Simulation summary

Within PET-OMat-S (machine-learned potential), CoPt2Al4 intermetallic (space group R-3m) is found to have a formation energy from the elements of -0.89 eV per atom.

Within SCAN0, the Sb_{Te} defect (site 2 of 2) in ordered PbSe0.5Te0.5 (space group Imma) (Sb doping level: 12.5%) (remark: doubtful) is found to have a net spin magnetic moment per cell of 0.000 μ_B and a largest single-site spin moment (m_max) of 0.002 μ_B.

Within GGA-PBEsol, the neutral v_{Zr} defect in zirconium molybdenum silicide (Zr2MoSi2) (space group P4/mbm) (30-atom cell, chemical potentials of the pure elements) is found to have an energy of formation of 4.63 eV.

Sc3Ir2Cu intermetallic (space group P4/mmm) was studied in GGA-PBEsol, where its cell volume per atom equals 16.4 Å^3/atom.

Within TM, the neutral v_{Ti} defect (next to 6 Al, 2 Cu and 4 Ti) in Ti6CuAl5 intermetallic (space group Cmmm) (36-atom simulation cell) is found to have an average DOS within approximately ±0.4 eV of the Fermi level of 0.925 states/eV per atom.

Within r²SCAN, the (11-20) face of Au3Ag3In2 intermetallic (space group P3m1) (slab thickness = 5.9 Å) is found to have a vacuum work function of 4.36 eV.

Within r2SCAN+rVV10, the neutral Te_{Ti} defect (9-fold site) in titanium telluride (Ti3Te2) (space group I4/mmm) (45-atom simulation cell, Ti-rich chemical potentials) is found to have an energy of formation of 2.09 eV.

The neutral Hf_{i} defect in MgScHfFe intermetallic (space group P4mm) (32-atom simulation cell) was studied in r²SCAN (remark: doubtful: a label or description may not fit the structure that was computed), where its average DOS within approximately ±0.4 eV of the Fermi level equals 0.704 states/eV per atom.

Within HSE, a neutral N vacancy (site 6 of 7) in Ga3Al5N7As (space group Cm) (32-atom cell) is found to have an average DOS within approximately ±0.4 eV of the Fermi level of 0.070 states/eV per atom.

Mg5LaAg4 intermetallic (space group P4/mmm) was studied in HISS, where its average DOS within approximately ±0.2 eV of the Fermi level equals 0.411 states/eV per atom.

scandium rhodium silver boride (Sc2Rh4Ag2B) (space group I4/mmm) was studied in MACE-MPA-0 (machine-learned potential), where its cell volume per atom equals 15.3 Å^3/atom.

Mn3Pd4Zn intermetallic (space group I4/mmm) was studied in r2SCAN+rVV10, where its average DOS within approximately ±0.4 eV of the Fermi level equals 0.290 states/eV per atom and its largest single-site spin moment (m_max) equals 4.239 μ_B.

Within HSE, the (101) surface of Sr3Ga2O6 (space group I4/mmm) (3.8 Å film) is found to have an electron affinity χ of 2.65 eV.

Ta2NbW4 intermetallic (space group Cm) was studied in rev-vdW-DF2, where its average DOS within approximately ±0.4 eV of the Fermi level equals 0.654 states/eV per atom.

The (100) surface of La3Si2C2 (space group I4/mmm) (7.6 Å film) was studied in r²SCAN, where its average DOS within approximately ±0.2 eV of the Fermi level equals 0.725 states/eV per atom.

A film with its surfaces parallel to the (100) planes of tin arsenide (SnAs) (thickness ~8 Å, In replacing the outermost Sn atoms) was studied in GGA-PBEsol (remark: doubtful), where its average DOS within approximately ±0.2 eV of the Fermi level equals 0.377 states/eV per atom.